Computed values

Q: What does TPSS give for Cd10SeSTe8 (Pm, No. 6) (remark: doubtful: it includes the strain energy of another functional's geometry)?
A: The ΔE$_{mix}$ vs. R3m Cd$_{5}$STe$_{4}$ and R3m Cd$_{5}$SeTe$_{4}$ is -0.389 meV atom⁻¹.